Calculated properties

A neutral Ir monovacancy (4-fold site) in tetragonal Ca2RhIr3Sn4 (P-4m2) (30-atom supercell) was studied in HISS, where its DOS within ~0.4 eV of E_F equals 0.364 states/eV per atom.
Ga at the Sn position in chalcopyrite ZnSnAs2 (site fraction 1/8) was studied in DFT-PBEsol, where its calculated energy separation between the highest filled and lowest empty states equals 0.000 eV.
Within DFT-HSE06, monoclinic In2Ga5As6Sb (Cm) is found to have a calculated largest spacing between adjacent energy levels near the Fermi level of 0.320 eV and a calculated energy separation between the highest filled and lowest empty states of 0.320 eV.
Within DFT (LDA), Sn at the In position (4-fold site) in monoclinic In3AlSe6 (Cm) (site fraction 1/12) (remark: doubtful: it includes the strain energy of another functional's geometry) is found to have a substitutional energy of 0.3 eV.
Within HISS+SOC, the (100) surface of SrMgHfPt2 (I-4m2) (4.3 Å film) is found to have a calculated bandgap energy of 0.0 eV.
A neutral Br vacancy in Tl2WCl4Br2 (C2/m) (36-atom cell, from the pure elements) was studied in DFT-PBEsol, where its defect formation enthalpy ΔH_f equals 2.8 eV.
Within r2SCAN+SOC, S at the N position in cubic Ti3Ga2N (P4132) (site fraction 1/4) is found to have a DOS within ~0.4 eV of E_F of 0.597 states/eV per atom.
Within DFT-HSE06, a two-dimensional crystal of Ge2PtS2Te2 is found to have an EA of 4.8 eV.
Within rev-vdW-DF2, trigonal TiMoTe4 (P-3m1) is found to have a DOS within ~0.4 eV of E_F of 0.424 states/eV per atom.
The (101) surface of LaAgF4 (P4/mmm) (9.9 Å film) was studied in DFT-PBEsol, where its surface energy γ equals 0.4 J/m^2.
Within HISS, a neutral Li monovacancy in monoclinic LiRuBi2O6 (P21/c) (40-atom supercell) (remark: not the ground state) is found to have a calculated largest spacing between adjacent energy levels near the Fermi level of 1.246 eV, a calculated energy separation between the highest filled and lowest empty states of 0.000 eV, a net spin magnetization integrated over the cell of 11 μ_B and a largest single-site spin moment (m_max) of 1.860 μ_B.
Within DFT-PBEsol, Ta5Mo4Co (P4/mmm) is found to have a bulk modulus K of 244 GPa.
Within SG4, a neutral Ag antisite on the Sn site in monoclinic Ag2SnBiTe4 (P2/m) (32 atoms per supercell, pure elements as reference) (remark: doubtful: it includes the strain energy of another functional's geometry) is found to have a defect formation enthalpy ΔH_f of 1.3 eV.
tetragonal MnCo4Al5 (110) (P4/mmm) (6.0 Å thin film) was studied in DFT-r2SCAN, where its DOS within ~0.2 eV of E_F equals 0.442 states/eV per atom, its spin polarization P close to the Fermi level equals -23.02 % and its largest single-site spin moment (m_max) equals 3.839 μ_B.
tetragonal Hg3Zn2Te5 (I-4m2) was studied in HISS, where its effective mass of electrons equals 0.06 m0.
The (110) surface of RhCoAl2 (Fm-3m) (8.2 Å film) was studied in MS-B86bl, where its vacuum work function equals 4.8 eV.